## Hf₀.₅Zr₀.₅O₂ in the polar orthorhombic Pca2_1 structure with Al replacing 3.12% and Y replacing 3.12% of the cations, charge-balanced by vacancies on 1.56% of the O sites, cell and ions relaxed to zero stress, single Hf₁₅Zr₁₅AlYO₆₃ SQS cell
r2SCAN+rVV10 results
effective coordination number of Y: 6.8
average bond length lav of Y: 2.261 Å
effective coordination number of O: 3.3
average bond length lav of O: 2.125 Å

## tetragonal P42/nmc Hf₀.₅Zr₀.₅O₂ with Y substituting 18.8% of the cation sites and charge-compensating vacancies on 4.69% of the O sites, cell and ions relaxed to zero stress, single Hf₁₃Zr₁₃Y₆O₆₁ SQS cell
r2SCAN+rVV10 results
remark: the tetragonal cell is distorted, and is tetragonal only on average; nearer to cubic than to tetragonal
effective coordination number of Y: 7.3
average bond length lav of Y: 2.322 Å
effective coordination number of Hf: 6.8
average bond length lav of Hf: 2.137 Å
effective coordination number of Zr: 6.8
average bond length lav of Zr: 2.157 Å

## tetragonal P42/nmc Hf₀.₅Zr₀.₅O₂ with Y substituting 12.5% of the cation sites and charge-compensating vacancies on 3.12% of the O sites, Hf₁₄Zr₁₄Y₄O₆₂ SQS supercell, one configuration, matched to the polar phase's (111) plane at +2% biaxial strain, own lowest-energy orientation
r2SCAN+rVV10 results
remark: the tetragonal cell is distorted, and is tetragonal only on average
effective coordination number of Y: 7.6
average bond length lav of Y: 2.338 Å
effective coordination number of Hf: 6.5
average bond length lav of Hf: 2.133 Å
effective coordination number of Zr: 6.6
average bond length lav of Zr: 2.157 Å

## antipolar ZrO₂ (orthorhombic, Pbca, No. 61) with cation-site occupancies of 6.25% Y and 3.12% Ti and a compensating O-site vacancy fraction of 1.56%, cell and ions relaxed to zero stress, single Zr₂₉Y₂TiO₆₃ SQS cell
r2SCAN+rVV10 results
effective coordination number of Y: 6.8
average bond length lav of Y: 2.272 Å
effective coordination number of Zr: 6.7
average bond length lav of Zr: 2.144 Å
effective coordination number of Ti: 5.5
average bond length lav of Ti: 1.966 Å